- film of cubic CsPbCl<sub>3</sub>(110) on cubic GaAs(110): r2SCAN+rVV10 work of separation 0.432 J/m², shortest distance across 2.35 Å, interface dipole -0.622 eV
- I41/amd ScPO4(110) on I4/mcm KN3(101): r2SCAN+rVV10 work of separation 0.835 J/m², shortest distance across 2.27 Å, interface dipole 1.32 eV